GGA-PBE predicts that GaSrSi (Pmma, orthorhombic) (superlattice with a 1 + 1 repeat) has a DOS near EF (about ±0.4 eV) of 0.441 states/eV per atom.
r²SCAN predicts that IrCuNiMo (Pmmm, orthorhombic) has a DOS near EF (about ±0.4 eV) of 0.982 states/eV per atom.
PW91 gives GaNb6Sb (Pm-3, cubic) (superlattice with a 1 + 1 repeat) (remark: doubtful) a DOS near EF (about ±0.4 eV) of 1.062 states/eV per atom.
rSCAN predicts that WTiIr2 (Pmm2) has a DOS near EF (about ±0.4 eV) of 0.854 states/eV per atom.
r²SCAN predicts that Hf2Ti2CN (I-4m2) (1 + 1 superlattice) has a DOS near EF (about ±0.4 eV) of 0.479 states/eV per atom.
RPBE predicts that NbTaAsP (Imm2, orthorhombic) (superlattice with a 1 + 1 repeat) has a DOS near EF (about ±0.4 eV) of 0.248 states/eV per atom.
revTPSS predicts that Fe4Co (I4/m) has a DOS near EF (about ±0.4 eV) of 0.684 states/eV per atom, a DOS spin polarization near EF of 8.96 % and a largest atomic spin magnetic moment of 2.456 μ_B.
LDA predicts that PbSnSi2CGe3 (Pmm2, orthorhombic) (superlattice with a 1 + 1 repeat) has a DOS near EF (about ±0.4 eV) of 0.314 states/eV per atom.
SCAN predicts that SnCoCuMn2Ge (P-6m2, hexagonal) (superlattice with a 1 + 1 repeat) has a DOS near EF (about ±0.4 eV) of 0.490 states/eV per atom, a DOS spin polarization near EF of -28.83 % and a largest atomic spin magnetic moment of 3.623 μ_B.
revPBE gives NiFeB2 (Pmc21, orthorhombic) (superlattice with a 1 + 1 repeat) (remark: doubtful: the average over energy may be far from the value at the Fermi level itself, and can even change the other way) a DOS near EF (about ±0.4 eV) of 0.408 states/eV per atom.
RPBE gives Fe2CuPtNi4 (P2/m) (1 + 1 superlattice) a DOS near EF (about ±0.4 eV) of 1.031 states/eV per atom, a DOS spin polarization near EF of -63.78 % and a largest atomic spin magnetic moment of 2.937 μ_B.
LAK gives ordered Ta0.5Nb0.5N (Pmm2, orthorhombic) a DOS near EF (about ±0.4 eV) of 0.048 states/eV per atom.
LDA gives Cu4Ni2IrCo (Pm, monoclinic) (superlattice with a 1 + 1 repeat) a DOS near EF (about ±0.4 eV) of 1.014 states/eV per atom, a DOS spin polarization near EF of -32.62 % and a largest atomic spin magnetic moment of 1.366 μ_B.
revPBE predicts that α-zirconium (P63/mmc, hexagonal) has a DOS near EF (about ±0.4 eV) of 1.126 states/eV per atom.
r²SCAN predicts that HfZr2MoC2N2 (Cm) (1 + 1 superlattice) has a DOS near EF (about ±0.4 eV) of 0.409 states/eV per atom.
GGA-PBEsol gives Nb2Ti2ZrHfN6 (P3m1, trigonal) (superlattice with a 2 + 2 repeat) a DOS near EF (about ±0.4 eV) of 0.387 states/eV per atom.